Mg2AlTaN4 (Pmn21) | r2SCAN | electron density of states mass 1.6 m_e | effective density of conduction states at 300 K 5.1e+19 per cm³ | distance to the next conduction band 0.08 eV | hole mass 1.7 m_e | hole density of states mass 2.7 m_e | effective density of valence states at 300 K 1.1e+20 per cm³